Computed values

- Cu$_2$LaO$_4$Sb$_2$Te$_2$ in I4/mmm, #139: r2SCAN+rVV10 ε′(633 nm) 3.8, absorptive part ε$_2$ of the complex permittivity for 633 nm light 5.7
- Mg6AgGa2 in C2/m: DFT (r2SCAN) ε′(633 nm) -28, absorptive part ε$_2$ of the complex permittivity for 633 nm light 24
- CuGe$_4$Pd$_3$Sr$_2$ in P$\bar{4}$m2, #115: DFT (r2SCAN) ε′(633 nm) -11, absorptive part ε$_2$ of the complex permittivity for 633 nm light 10
- AlNiTm in P$\bar{6}$2m, #189: DFT (r2SCAN) ε′(633 nm) 4.1, absorptive part ε$_2$ of the complex permittivity for 633 nm light 18